Computed values

At the r²SCAN+SOC level, ZrHg3 (Pm-3m) (r2SCAN structure) (remark: the lattice has imaginary phonons at 295 K in one or more functionals) shows a ρ₀ × λ, isotropic constant electron mean free path of 13.7 ×10⁻¹⁶ Ω m².
At the PBEsol level, Ba3Pb5 (Cmcm) (DFT-r2SCAN optimised structure, b0 < a0 < c0) shows an a-axis ρ₀λ figure of merit in the constant-mean-free-path approximation of 46.1 ×10⁻¹⁶ Ω m², a (ρ₀λ)_b, constant mean free path of 34.0 ×10⁻¹⁶ Ω m², a resistivity–mean free path product for transport along c, constant-λ approximation of 38.1 ×10⁻¹⁶ Ω m² and a ρλ (constant λ, from direction-averaged σ) of 38.8 ×10⁻¹⁶ Ω m².
At the r2SCAN level, NbPSe (Immm) (r2SCAN-relaxed structure, a < b < c) shows an a-axis ρ₀λ figure of merit in the constant-mean-free-path approximation of 21.0 ×10⁻¹⁶ Ω m², a (ρ₀λ)_b, constant mean free path of 19.5 ×10⁻¹⁶ Ω m², a resistivity–mean free path product for transport along c, constant-λ approximation of 39.6 ×10⁻¹⁶ Ω m² and a ρλ (constant λ, from direction-averaged σ) of 24.1 ×10⁻¹⁶ Ω m².
At the r²SCAN+SOC level, KZrS2 (R-3m) (after r2SCAN structural relaxation) (remark: the lattice has imaginary phonons at 295 K in one or more functionals) shows an a-axis ρ₀λ figure of merit in the constant-mean-free-path approximation of 13.7 ×10⁻¹⁶ Ω m², a resistivity–mean free path product for transport along c, constant-λ approximation of 225 ×10⁻¹⁶ Ω m² and a ρλ (constant λ, from direction-averaged σ) of 20.0 ×10⁻¹⁶ Ω m².
According to r2SCAN, Ta2Si (ditantalum silicide) (I4/mcm) (remark: not checked against measurements) has an a-axis ρ₀λ figure of merit in the constant-mean-free-path approximation of 18.1 ×10⁻¹⁶ Ω m², a resistivity–mean free path product for transport along c, constant-λ approximation of 14.3 ×10⁻¹⁶ Ω m² and a direction-averaged ρ₀λ product (constant mean free path approximation) of 16.6 ×10⁻¹⁶ Ω m².
At the RPBE level, 6R-CaSi2 (R-3m) (remark: not checked against measurements) shows an a-axis ρ₀λ figure of merit in the constant-mean-free-path approximation of 37.9 ×10⁻¹⁶ Ω m², a resistivity–mean free path product for transport along c, constant-λ approximation of 75.2 ×10⁻¹⁶ Ω m² and a direction-averaged ρ₀λ product (constant mean free path approximation) of 45.4 ×10⁻¹⁶ Ω m².
At the LAK level, NiAs-type IrSn (remark: not checked against measurements) shows an a-axis ρ₀λ figure of merit in the constant-mean-free-path approximation of 10.0 ×10⁻¹⁶ Ω m², a resistivity–mean free path product for transport along c, constant-λ approximation of 14.4 ×10⁻¹⁶ Ω m² and a direction-averaged ρ₀λ product (constant mean free path approximation) of 11.2 ×10⁻¹⁶ Ω m².
According to TASK, L12 trinickel silicide (remark: not checked against measurements) has a ρ₀ × λ, isotropic constant electron mean free path of 25.6 ×10⁻¹⁶ Ω m².
According to HSE06, sudburyite (palladium antimonide) (P63/mmc) (after r2SCAN structural relaxation) has an a-axis ρ₀λ figure of merit in the constant-mean-free-path approximation of 10.2 ×10⁻¹⁶ Ω m², a resistivity–mean free path product for transport along c, constant-λ approximation of 10.4 ×10⁻¹⁶ Ω m² and a ρλ (constant λ, from direction-averaged σ) of 10.3 ×10⁻¹⁶ Ω m².
At the PBEsol level, BaPtSi3 (I4mm) (after r2SCAN structural relaxation) shows an a-axis ρ₀λ figure of merit in the constant-mean-free-path approximation of 14.6 ×10⁻¹⁶ Ω m², a resistivity–mean free path product for transport along c, constant-λ approximation of 23.4 ×10⁻¹⁶ Ω m² and a ρλ (constant λ, from direction-averaged σ) of 16.7 ×10⁻¹⁶ Ω m².
At the r2SCAN level, SrPdIn2 (Cmcm) (r2SCAN-optimized geometry with lattice parameters a < c < b) shows an a-axis ρ₀λ figure of merit in the constant-mean-free-path approximation of 20.2 ×10⁻¹⁶ Ω m², a (ρ₀λ)_b, constant mean free path of 22.7 ×10⁻¹⁶ Ω m², a resistivity–mean free path product for transport along c, constant-λ approximation of 14.5 ×10⁻¹⁶ Ω m² and a ρλ (constant λ, from direction-averaged σ) of 18.4 ×10⁻¹⁶ Ω m².
At the LAK level, ZrNi4Zn (F-43m) (after r2SCAN structural relaxation) shows a ρ₀ × λ, isotropic constant electron mean free path of 15.5 ×10⁻¹⁶ Ω m².
At the HSE06 level, Sr3Tl5 (Cmcm) (DFT-r2SCAN optimised structure, b0 < a0 < c0) shows an a-axis ρ₀λ figure of merit in the constant-mean-free-path approximation of 32.8 ×10⁻¹⁶ Ω m², a (ρ₀λ)_b, constant mean free path of 32.7 ×10⁻¹⁶ Ω m², a resistivity–mean free path product for transport along c, constant-λ approximation of 25.8 ×10⁻¹⁶ Ω m² and a ρλ (constant λ, from direction-averaged σ) of 30.1 ×10⁻¹⁶ Ω m².
According to r2SCAN, Ni3ZnB2 (C2/m) (r2SCAN structure, axes b < c < a) has a ρλ (constant λ, from direction-averaged σ) of 14.5 ×10⁻¹⁶ Ω m².
According to PBEsol, TiOsGe (Ima2) (r2SCAN structure, axes c < a < b) has an a-axis ρ₀λ figure of merit in the constant-mean-free-path approximation of 28.0 ×10⁻¹⁶ Ω m², a (ρ₀λ)_b, constant mean free path of 72.3 ×10⁻¹⁶ Ω m², a resistivity–mean free path product for transport along c, constant-λ approximation of 63.7 ×10⁻¹⁶ Ω m² and a ρλ (constant λ, from direction-averaged σ) of 45.9 ×10⁻¹⁶ Ω m².
At the r2SCAN level, HfRuSi (Ima2) (r2SCAN-relaxed structure, c < a < b) shows an a-axis ρ₀λ figure of merit in the constant-mean-free-path approximation of 14.3 ×10⁻¹⁶ Ω m², a (ρ₀λ)_b, constant mean free path of 78.4 ×10⁻¹⁶ Ω m², a resistivity–mean free path product for transport along c, constant-λ approximation of 60.0 ×10⁻¹⁶ Ω m² and a ρλ (constant λ, from direction-averaged σ) of 30.2 ×10⁻¹⁶ Ω m².